{"formula": "Mg2CdZn2Te5", "sg": "I-4m2", "xc": "PBEsol", "volume per atom [A^3/atom]": 31.3}
{"formula": "Ag₅Te₂Se", "sg": "C2/c, #15", "case": "biaxially strained by +2.4% in the (001) plane", "xc": "r2SCAN", "volume per atom [A^3/atom]": 27.1}
{"formula": "Ba₃Ga₄Ge₂", "sg": "C2/m, #12", "xc": "MACE-MPA-0 (machine-learned potential)", "volume per atom [A^3/atom]": 28.2}
{"formula": "NbSn₂S₆", "sg": "C2/m, #12", "case": "+1.5% [001] uniaxial strain", "xc": "r2SCAN+D3(BJ)", "volume per atom [A^3/atom]": 22.4}
{"formula": "Cd3ZnS3Te", "sg": "P3m1", "case": "at 4 GPa", "xc": "PBEsol", "volume per atom [A^3/atom]": 23.9}
{"formula": "Cd₂Hg₂STe₃", "sg": "P3m1, #156", "case": "biaxially strained by -0.5% in the (0001) plane", "xc": "r2SCAN+D4+SOC", "volume per atom [A^3/atom]": 32.1}
{"formula": "WRh2Ga", "sg": "I4/mmm", "xc": "r2SCAN", "volume per atom [A^3/atom]": 14.3}
{"formula": "Ag₂CdSnS₂Se₂", "sg": "Ama2, #40", "xc": "r2SCAN", "volume per atom [A^3/atom]": 26.6}